Computed values

[transition-state theory on optB88-vdW//r2SCAN+rVV10] clean Ru(0001) surface, reaction Ru(dmbd)(CO)3 → Ru(dmbd)(CO)2* + CO* (Ru(dmbd)(CO)3 = tricarbonyl(2,3-dimethylbutadiene)ruthenium) at a full inhibitor layer of acetylacetone (enol) (bound by Hacac → C5H7O2* + ½ H2; 2.5 per nm²), less one molecule per cell,, 1.57 nm² cell, gas at 10 Pa (remark: not checked against measurements; a higher saddle may lie on the way; an upper limit; the rate leaves out the wait in a deeper state, so may be far too fast; with estimated vibrations): lg of the reactive collision probability at the surface at 250 °C = 0.0
[r2SCAN+rVV10//rev-vdW-DF2] AlH(CH3) on Al-terminated gamma-TiAl(110) (remark: the same calculation in rev-vdW-DF2 missed its lab check; the slab's lower magnetic state isn't used): formation energy referenced to solid aluminum and CH4 gas = -0.37 eV
[r²SCAN] non-crystalline In–Ga–Zn oxide with [In]:[Ga]:[Zn] = 2:3:1, O atom (bonded to 3 Ga; 2.94 Å from the defect) at interstitial H (charge -1; as H on metal; nearest metals Ga at 1.5 Å, Ga at 1.9 Å, Ga at 3.1 Å, Ga at 3.6 Å and In at 3.8 Å) (remark: such values missed their lab check; a learned potential made the glass; usually not the lowest form at this charge; includes a lasting rearrangement of the glass): ¹⁷O quadrupolar coupling constant C_Q = 6.91 MHz, ηQ = 0.50
[r²SCAN] alpha-quartz silica, B_Si–H_i center, charge 0 (remark: such values missed their lab check): Si 2p ΔBE (initial state, defective minus perfect crystal, 2-atom average at 4.1 Å from the defect center) = 0.15 eV, initial-state O 1s core-level binding energy shift relative to the pristine crystal for an atom 4.2 Å from the defect center = 0.03 eV, initial-state O 1s core-level binding energy shift relative to the pristine crystal for an atom 5.2 Å from the defect center = 0.11 eV
[GGA-PBEsol] hydroxyl-covered (0001) face of alpha-Al2O3 with 15.3 bridged OH groups/nm², band of the O-H stretch of hydrogen-bonded OH bonded to two Al (one mode per cell) at the reacting site after the step O-MoF5* + H2O → O-MoF4(OH)* + HF (earlier: MoF6 binds at O-H and loses F as HF), 1.4 nm² cell (remark: such values missed their lab check in r2SCAN+rVV10; the product may have lower forms): harmonic vibrational frequency = 3561 cm-1
[r2SCAN-D4//ωB97X-D3(BJ)] gas-phase dissociative electron attachment e⁻ + SnMe3(OAc) → SnMe2(OAc) + CH3⁻ (remark: not checked against measurements): thermochemical threshold Eth(0 K) = 2.79 eV
[r²SCAN] Ti on Ta's site in amorphous Ta4N, mean over sites (remark: a learned potential made the glass): net Bader charge of Ti = 1.12 e, Bader volume of Ti = 10.9 Å^3, μ(Ti) = 0.0 Bohr magnetons, distance between Ti and the closest atom = 2.06 Å
[r2SCAN+rVV10] m-ZrO2 (100) slab in vacuum (P21/c, 12 cation layers), bare (remark: not checked against measurements): layer-resolved ECoN averaged over both slab faces, cation layer 1 from the surface = 5.2, layer-resolved ECoN averaged over both slab faces, cation layer 2 from the surface = 6.7, layer-resolved ECoN averaged over both slab faces, cation layer 3 from the surface = 6.7, layer-resolved ECoN averaged over both slab faces, cation layer 4 from the surface = 6.7, layer-resolved ECoN averaged over both slab faces, cation layer 5 from the surface = 6.7, layer-resolved ECoN averaged over both slab faces, cation layer 6 from the surface = 6.7